Calculated properties

compound	space group	case	theory	remark	result
CdMg5O6 (100) surface	C2/m	4.6 Å thick film	DFT (PBE)	-	average nearest-neighbour interatomic distance 2.035 Å; slab thickness between the outermost nuclei 3.343 Å; minimum interatomic distance 2.007 Å
MoSeTe	C2/m	2D sheet, 2-layer-thick film	rev-vdW-DF2	-	average nearest-neighbour interatomic distance 2.601 Å; vertical distance between the top and bottom atoms 10.57 Å; average spacing between adjacent layers 6.897 Å
Ga3AlPAs3	R3m	(11-20) surface, 9.9 Å film	DFT (PBEsol)	-	average nearest-neighbour interatomic distance 2.401 Å; slab thickness between the outermost nuclei 8.536 Å; minimum interatomic distance 2.316 Å
α-cristobalite SiO2	P41212	(100) surface, 5.0 Å film	DFT (PBEsol)	-	average nearest-neighbour interatomic distance 1.641 Å; slab thickness between the outermost nuclei 2.164 Å; minimum interatomic distance 1.628 Å
PdTiSi2 (010) surface	Pmc21	9.5 Å thick film	DFT (PBEsol)	-	average nearest-neighbour interatomic distance 2.418 Å; slab thickness between the outermost nuclei 8.833 Å; minimum interatomic distance 2.348 Å
face-centered cubic Ru (311) surface	-	13.5 Å thick film	DFT (LDA)	-	average nearest-neighbour interatomic distance 2.587 Å; slab thickness between the outermost nuclei 12.14 Å; minimum interatomic distance 2.523 Å
Al3GaS6 (010) surface	Cm	5.4 Å thick film	DFT (PBEsol)	-	average nearest-neighbour interatomic distance 2.228 Å; slab thickness between the outermost nuclei 6.244 Å; minimum interatomic distance 2.176 Å
alpha-Ga2O3 (0001) surface	R-3c	6.7 Å thick film	DFT (r2SCAN)	-	average nearest-neighbour interatomic distance 1.865 Å; slab thickness between the outermost nuclei 4.552 Å; minimum interatomic distance 1.779 Å
BiSbI6	R3	2D sheet, 2-layer-thick film	PBE+D3(BJ)	-	average nearest-neighbour interatomic distance 3.043 Å; vertical distance between the top and bottom atoms 10.49 Å; average spacing between adjacent layers 6.885 Å
B3 MgTe (110) surface	-	16.1 Å thick film	DFT (PBE)	-	average nearest-neighbour interatomic distance 2.782 Å; slab thickness between the outermost nuclei 14.17 Å; minimum interatomic distance 2.741 Å
rock salt NaCl (110) surface	Fm-3m	6.0 Å thick film	DFT (PBE)	-	average nearest-neighbour interatomic distance 2.788 Å; slab thickness between the outermost nuclei 4.002 Å; minimum interatomic distance 2.739 Å
CSi7 (010) surface	Cm	9.1 Å thick film	DFT (PBEsol)	-	average nearest-neighbour interatomic distance 2.100 Å; slab thickness between the outermost nuclei 8.278 Å; minimum interatomic distance 1.800 Å
Sc2Sb2SeTe5	Cm	2D sheet, thickness 1 layer	PBE+D3(BJ)	-	average nearest-neighbour interatomic distance 2.883 Å; vertical distance between the top and bottom atoms 7.374 Å; lattice parameter a 3.899 Å; unit cell dimension b 13.79 Å
SbVSe4	P2/m	-	PBE+D3(BJ)	doubtful: the cell's symmetry or starting geometry may have kept it from a lower structure	average nearest-neighbour interatomic distance 2.538 Å
lautite (CuAsS)	Pnma	(100) slab, 16.9 Å thick film	DFT (r2SCAN)	-	average nearest-neighbour interatomic distance 2.255 Å; slab thickness between the outermost nuclei 15.26 Å; minimum interatomic distance 2.217 Å
AuNa2 (100) surface	I4/mcm	14.8 Å thick film	DFT (PBE)	-	average nearest-neighbour interatomic distance 2.960 Å; slab thickness between the outermost nuclei 13.90 Å; minimum interatomic distance 2.842 Å
CrOCl	Pmmn	2D sheet, thickness 1 layer	rev-vdW-DF2	-	average nearest-neighbour interatomic distance 2.091 Å; vertical distance between the top and bottom atoms 5.088 Å; lattice parameter a 3.182 Å; unit cell dimension b 3.851 Å
CuSr2O4 (001) surface	I4/mmm	18.6 Å thick film	DFT (PBE)	-	average nearest-neighbour interatomic distance 2.117 Å; slab thickness between the outermost nuclei 16.30 Å; minimum interatomic distance 1.946 Å
BN	P-6m2	sheet, 3 layers	rev-vdW-DF2	-	average nearest-neighbour interatomic distance 1.450 Å; vertical distance between the top and bottom atoms 6.540 Å; average spacing between adjacent layers 3.270 Å
Bi4Sb2Te9	C2/m	2D sheet, 2-layer-thick film	PBE+D3(BJ)	-	average nearest-neighbour interatomic distance 3.055 Å; vertical distance between the top and bottom atoms 17.76 Å; average spacing between adjacent layers 10.14 Å
C11b Zr2Cu (110) surface	-	4.5 Å thick film	DFT (PBEsol)	-	average nearest-neighbour interatomic distance 2.615 Å; slab thickness between the outermost nuclei 2.081 Å; minimum interatomic distance 2.615 Å
fcc Ti (110) surface	-	22.9 Å thick film	DFT (PBEsol)	-	average nearest-neighbour interatomic distance 2.819 Å; slab thickness between the outermost nuclei 21.24 Å; minimum interatomic distance 2.731 Å
HgCdTe2 (11-20) surface	P3m1	9.2 Å thick film	DFT (r2SCAN)	-	average nearest-neighbour interatomic distance 2.787 Å; slab thickness between the outermost nuclei 7.384 Å; minimum interatomic distance 2.763 Å
ZnHgSSe (11-20) surface	R3m	8.1 Å thick film	DFT (PBEsol)	-	average nearest-neighbour interatomic distance 2.365 Å; slab thickness between the outermost nuclei 6.667 Å; minimum interatomic distance 2.257 Å
NbVN2	P3m1	(11-20) surface, 4.7 Å film	DFT (PBE)	-	average nearest-neighbour interatomic distance 1.897 Å; slab thickness between the outermost nuclei 3.314 Å; minimum interatomic distance 1.845 Å
In2Au (110) surface	Fm-3m	11.5 Å thick film	DFT (PBEsol)	-	average nearest-neighbour interatomic distance 2.812 Å; slab thickness between the outermost nuclei 9.532 Å; minimum interatomic distance 2.774 Å
NiCoGe2 (100) surface	Pmn21	6.8 Å thick film	DFT (PBE)	-	average nearest-neighbour interatomic distance 2.328 Å; slab thickness between the outermost nuclei 5.120 Å; minimum interatomic distance 2.310 Å
SnCdO3 (001) surface	Pnma	5.6 Å thick film	DFT (PBE)	-	average nearest-neighbour interatomic distance 2.075 Å; slab thickness between the outermost nuclei 4.609 Å; minimum interatomic distance 1.984 Å
Mo2Co	I4/mcm	(101) surface, 7.4 Å film	DFT (PBEsol)	-	average nearest-neighbour interatomic distance 2.413 Å; slab thickness between the outermost nuclei 5.769 Å; minimum interatomic distance 2.356 Å
Co5Fe (11-20) surface	P-6m2	6.1 Å thick film	DFT (PBEsol)	-	average nearest-neighbour interatomic distance 2.373 Å; slab thickness between the outermost nuclei 4.948 Å; minimum interatomic distance 2.354 Å
PtSnSe4	C2/m	2D sheet, 2-layer-thick film	PBE+D3(BJ)	-	average nearest-neighbour interatomic distance 2.560 Å; vertical distance between the top and bottom atoms 8.539 Å; average spacing between adjacent layers 5.501 Å
GaP	-	(10-10)-oriented slab, approximately 10 Å thick, with Sb on the outermost P sites	DFT (PBEsol)	-	average nearest-neighbour interatomic distance 2.377 Å; vertical distance between the top and bottom atoms 9.111 Å; separation between a replacement atom and the closest atom in the rest of the thin film 2.544 Å